Computed values

Calculations on a Sb-on-Ta substitution (SbTa) in B-tantalum pentoxide with DD-RSH-CAM (remark: this charge state isn't settled) yield a closest antimony–oxygen distance, charge state +2 of 1.86 Å and an off-center displacement of Sb (charge state +2) of 0.21 Å.